DFT results

Within harmonic transition-state theory on RPBE//rev-vdW-DF2, the step in which adsorbed CH3NC(CH3)NCH2 and adsorbed O react to give adsorbed CH3NC(CH3)NCH and adsorbed OH on Ru(10-15) is found to have a 200 °C forward rate constant per site at unit coverages, log10(k/s⁻¹) of -6.5, a 300 °C forward rate constant per site at unit coverages, log10(k/s⁻¹) of -3.1, a 400 °C forward rate constant per site at unit coverages, log10(k/s⁻¹) of -0.7 and a log10(k_rev/s⁻¹) at 300 °C, per site at unit coverages of 3.5.
the reaction CH2CCH* → CHCCH* + H* on Mo(321) was studied in harmonic transition-state theory on RPBE//rev-vdW-DF2, where its decadic logarithm of the forward rate coefficient in s⁻¹ at 200 °C equals 8.3, its decadic logarithm of the forward rate coefficient in s⁻¹ at 300 °C equals 9.1, its decadic logarithm of the forward rate coefficient in s⁻¹ at 400 °C equals 9.7 and its log10(k_rev/s⁻¹) at 300 °C, per site at unit coverages equals 4.4.